Computed values

Ni15Ti4O24 [P-3m1] by r2SCAN+U -> calculated smallest direct band-gap energy Eg,dir 1.76 eV
Nb2Te4O13 [P-1] by hybrid DFT (HSE06) -> calculated smallest direct band-gap energy Eg,dir 3.95 eV
Rb2Ge2S5 [C2/c] by r2SCANh -> calculated smallest direct band-gap energy Eg,dir 3.61 eV, calculated electronic band gap Eg with SOC included 3.61 eV, crystal density 2.95 g/cm³, energy relative to the most stable decomposition products -41 meV per atom; vs observed: Rb2Ge2S5 (monoclinic): density = 3.11 g/cm³ (calculated from lattice parameters, X-ray)
Ag2ZnGeTe4 [I-4] by hybrid DFT (HSE06) -> calculated smallest direct band-gap energy Eg,dir 0.86 eV, calculated electronic band gap Eg with SOC included 0.64 eV